{"compound": "ordered Hf₀.₂Ti₀.₈Te₂", "space_group": "P-3m1, no. 164", "system": "neutral missing Te atom (v_Te) (site 5 of 5), 45-atom cell, chemical potentials of the pure elements", "method": "r2SCAN+D3(BJ)-ATM", "remark": "doubtful: it includes the strain energy of another functional's geometry", "formation enthalpy [eV]": 2.28}
{"compound": "NiCu15", "space_group": "P-6m2", "system": "neutral O interstitial, 48-atom cell, Cu-rich", "method": "r2SCAN meta-GGA", "formation enthalpy [eV]": -0.16}
{"compound": "Al₃CoSc₂", "space_group": "P6₃/mmc, no. 194", "system": "neutral Al on the Co site (Al_Co), 36-atom cell, chemical potentials of the pure elements", "method": "AM05", "remark": "doubtful: it includes the strain energy of another functional's geometry", "formation enthalpy [eV]": 0.33}
{"compound": "Sn₂Hf₂S₅Te₃", "space_group": "Cm, no. 8", "system": "neutral native Sn interstitial (Snᵢ), 36-atom cell, chemical potentials of the pure elements", "method": "r2SCAN meta-GGA", "formation enthalpy [eV]": -0.04}